Simulation summary

Task: estimate the LDA on PBEsol geometries result for zinc atoms randomly occupying ruthenium lattice sites in elemental ruthenium in P6<sub>3</sub>/mmc, hexagonal (12.0 per 100 lattice sites).
Answer: Fermi-level DOS per atom 0.85 states/(eV atom)

Q: What does r2SCAN on r2SCAN+rVV10 geometries give for the reaction Si-H + HBr → Si-Br + H2 of one molecule with one Si-H bond in hydrogenated amorphous silicon, with 10% H (modelled as H12Si108) (at one 1.5 Å bond picked for a low product, with the attacked Si bonded to 1 H and 3 Si, and the leaving H to 1 Si) (remark: barely checked against measurements; a learned potential made the glass; probably about 0.2 eV too low, to judge by coupled cluster on molecules)?
A: The activation energy E<sub>a</sub> from the lowest-energy pre-reaction state at the bond is 0.69 eV.

Q: What does rev-vdW-DF2 give for a single Sn adatom on monolayer WSe2 (remark: the same calculation in r2SCAN+rVV10 missed its lab check on barriers)?
A: The minimum activation energy for surface diffusion by hopping is 0.263 eV.

Q: What does harmonic transition-state theory on rev-vdW-DF2 give for dissociation of adsorbed cyclo[CH(O)CHCHCHCHCH] into cyclo[CCHCHCH(O)CHCH]* and H* on Ir(100) (remark: this method missed its lab check on barriers)?
A: The 200 °C forward rate constant, log10(k/s⁻¹) is 7.1, the 300 °C forward rate constant, log10(k/s⁻¹) is 8.0, the 400 °C forward rate constant, log10(k/s⁻¹) is 8.7 and the log10 of the site-normalized backward rate constant in s⁻¹ at unit coverages, 300 °C is 7.2.

Task: estimate the r2SCAN+rVV10 result for the reaction H(g) + SiH2Cl* → SiH2* + HCl(g) (abstraction by a radical) at a surface Si atom on otherwise H-saturated 3C-SiC(001)-2×1 slab (a neighbouring Si bears H, 1.52 nm² cell).
Answer: transition-state interatomic distance of the H–Cl bond made in the reaction 1.55 Å, R(Si-Cl) in the transition-state geometry, bond broken 2.33 Å and minimum possible magnitude of the imaginary frequency at the saddle point 494 1/cm

Q: What does HSE06 give for Pt on the In site in bixbyite diindium trioxide in Ia-3, cubic (S6-symmetric In site, charge +2, 1 unpaired electron)?
A: The smallest eigenvalue of the on-site force-constant matrix of Pt is 34.9 eV/Å², the on-site force constant of Pt along the intermediate principal axis is 46.8 eV/Å² and the on-site spring constant k<sub>max</sub> of platinum in the direction of greatest stiffness is 51.3 eV/Å².

Task: estimate the HSE06 ΔSCF result for an added F atom (bonded to 1 Si at 1.60 Å; 0.7 Å into the amorphous SiO2 from the Si/SiO2 interface at the channel's upper face) at a Si dangling bond (backed by two Si and one O) with added F (charge 0; 0.1 Å into the amorphous SiO2 from the Si/SiO2 interface at the channel's upper face) in a stack of model 2 HfO<sub>2</sub>/SiO<sub>2</sub>/Si(001) heterostructure (remark: atoms' shifts narrowly missed their lab check; one small model of the interface).
Answer: F 1s peak position in binding energy (zero at the Si VBM, one-point experimental calibration) 685.46 eV

Q: What does r2SCAN give for vacancy-mediated K diffusion in niobium(III) nitride in P-6m2, hexagonal (on Nb's site, paired with a vacancy of Nb) (remark: a structure wasn't relaxed in its final electronic state)?
A: The Bader charge on K in the most stable configuration is 0.62 e, the magnetic moment of the potassium atom in the minimum-energy configuration is 0 Bohr magnetons, the ΔV<sub>rel</sub> (ground state) is 1.5 Å^3, the closest K-N contact in the lowest-energy structure is 2.34 Å and the closest K-Nb contact in the lowest-energy structure is 2.85 Å.

Task: estimate the harmonic transition-state theory on RPBE//rev-vdW-DF2 result for the splitting of CCHCHC* into CHCHC* + C* on Si-terminated MoSi<sub>2</sub>(10-11) (hexagonal phase).
Answer: 200 °C forward rate constant, log10(k/s⁻¹) 0.6, 300 °C forward rate constant, log10(k/s⁻¹) 2.9, 400 °C forward rate constant, log10(k/s⁻¹) 4.5 and log10 of the site-normalized backward rate constant in s⁻¹ at unit coverages, 300 °C 1.4

Task: estimate the r2SCAN+rVV10 with PBEsol's Born charges and ε∞ result for a (100) superlattice of anatase TiO2 and SnO2 (2 and 2 cation planes in turn, stress-free, space group Pmna, the ideal anatase cell's axes, single domain at 0 K and fixed strain) (remark: this method missed its lab check).
Answer: average static permittivity ⟨ε<sub>s</sub>⟩ 29.9, out-of-plane static dielectric constant 17.8, static relative permittivity along the a axis 17.8, static κ along the b axis 54.7 and zero-frequency relative permittivity for E ∥ c 17.2

Task: estimate the PBE0-D3(BJ) on r2SCAN+rVV10 geometries result for the reaction W-O + HBr → W-Br + H-O of one molecule with one W-O bond in amorphous WO3 (at one 1.7 Å bond picked for a low transition state, with the attacked W bonded to 4 O, and the leaving O to 1 W) (remark: a learned potential made the glass; its cells are open ones, with large voids; the molecule splits at another bond first; the attacked bond doesn't fully break).
Answer: calculated Γ-point band gap of the product supercell 3.62 eV

Task: estimate the PBEsol ΔSCF on r2SCAN+rVV10 geometries result for an F atom (bonded to 2 Hf of the surface) of reacted WF6 (split into F5H2NW (with NH2 from the slab, on Hf and O) and F (on Hf)) on aminated monoclinic HfO<sub>2</sub>(001) slab with 3.8 NH<sub>2</sub> and 3.8 OH per nm², both in bridge sites (coverage 0.95 per nm²) (remark: its lab check passed, but had no case like this; the surface is metastable, as it has a lower form; other products may be lower).
Answer: F 1s core-level binding energy (CLBE, from the surface's pre-adsorption vacuum level, aligned to one measured peak) 689.24 eV

Q: What does r2SCAN+rVV10 give for an unsupported (001) nanosheet comprising 6 cationic layers of m-ZrO<sub>2</sub> (P21/c) (2×1 cell, bare, doped with 1 Al for Zr and 1 F for O per 54 Å² cell, dopants in the second cation layer) (remark: not checked against measurements)?
A: The minimum Al–F distance is 1.85 Å and the mean change of the bond vectors well away from the dopants is 0.01 Å.

Task: estimate the r2SCAN+rVV10 result for the Cl interstitial in BiSbTe<sub>3</sub> in P2/m, monoclinic (an ordered alloy).
Answer: distance between Cl and its nearest neighbor Te in the +1 charge state 2.68 Å

Task: estimate the HSE06 result for C on N's site next to Ge on Si's site in beta-Si3N4 in P63/m (in its lowest form at each charge) (remark: not checked against measurements).
Answer: relaxation volume of the defect with charge +1, electron chemical potential at the VBM 5.0 Å^3, relaxation volume for q = +1, E<sub>F</sub> at the CBM 7.2 Å^3, change in formation energy per unit tensile biaxial strain in the (001) plane for charge state +1 with the Fermi level at the valence band maximum -317 meV/%, dE_f/dε for uniaxial stress ∥ [100] (ε > 0 in tension, q = +1, E<sub>F</sub> = E<sub>VBM</sub>, min. over orientations) -97 meV/% and formation energy change per unit tensile strain under [100] uniaxial stress, highest value over orientations, q = +1, E<sub>F</sub> at the valence band maximum -82 meV/%

Task: estimate the optB88-vdW//rev-vdW-DF2 result for CH<sub>3</sub>O* dissociation to CH<sub>3</sub>* + O* at the (100) surface of rhodium (remark: the same calculation in rev-vdW-DF2 missed its lab check).
Answer: activation energy (E<sub>a</sub>) relative to the adsorbed reactant state 1.48 eV